First-principles data

Formula	Symmetry	System	Theory	Remark	Result
ZrBeSi	P63/mmc	(10-10) biaxial strain, ε_∥ = +1.5%, ε_⊥ = 0	r2SCAN	without LO-TO splitting	top zone-centre optical mode 661 cm-1
β-Ti	-	-	WC	-	mean density of states in a window of roughly ±0.2 eV centred on E_F 2.310 states/eV per atom; ⟨v_F⟩ 2.964 10⁵ m/s